Simulation summary

Ga4Sn2TeS [I-4]; r2SCAN meta-GGA (remark: without LO-TO splitting); ω$_{max}$(Γ): 246 1/cm
Cu$_{3}$Sn [I4/mmm, no. 139]; r2SCAN meta-GGA (remark: without LO-TO splitting); ω$_{max}$(Γ): 204 1/cm
In$_{4}$PN$_{3}$ [Cm, no. 8]; GFN1-xTB (tight binding) (remark: without LO-TO splitting); ω$_{max}$(Γ): 412 1/cm
Pt$_{3}$Se$_{4}$Te$_{2}$ [P3m1, no. 156]; r2SCAN+D3(BJ) (remark: without LO-TO splitting); ω$_{max}$(Γ): 218 1/cm
Cs$_{3}$AsS$_{3}$ [R3m, no. 160]; r2SCAN meta-GGA (remark: without LO-TO splitting); ω$_{max}$(Γ): 364 1/cm
ordered ZnSe$_{0.5}$Te$_{0.5}$ [P3m1, no. 156]; r2SCAN meta-GGA (remark: without LO-TO splitting); ω$_{max}$(Γ): 225 1/cm
ScZr$_{2}$Si [I-4m2, no. 119], at the lattice parameters of ScZr$_{2}$Al; HSE06 hybrid DFT (remark: without LO-TO splitting); ω$_{max}$(Γ): 250 1/cm
YPt$_{3}$B [P4mm, no. 99]; PET-OMAD-S (machine-learned potential) (remark: without LO-TO splitting); ω$_{max}$(Γ): 629 1/cm